Calculated properties

[r2SCAN] ZrHf6Sc (space group Amm2, orthorhombic): electric field gradient V_zz at Sc = 2.42 ×10²¹ V/m², Sc quadrupolar asymmetry parameter η_Q = 0.02, magnitude of the Sc quadrupole coupling constant = 12.9 MHz, highest Sc NQR frequency = 2.76 MHz, electric field gradient V_zz at Zr = 6.77 ×10²¹ V/m², Zr quadrupolar asymmetry parameter η_Q = 0.19